Computed values

## In3P2As [Imm2], +1.5% uniaxial strain along [100]
GFN1-xTB (tight binding) results
atomic volume: 27.1 Å^3/atom

## RuHfPb₂O₆ [P4/mmm], P = 3 GPa
hybrid DFT (HSE06) results
calculated energy gap: 0.00 eV

## stannite-type Cu$_{2}$CdSnTe$_{4}$, at 1.5 GPa
PET-OMAD-S (machine-learned potential) results
atomic volume: 28.7 Å^3/atom

## LaBiFe$_{2}$O$_{6}$ [R3], ε$_{biax}$ = -3% in the (11-20) plane
DFT-PBE results
magnetization M: 0.00 μ_B/atom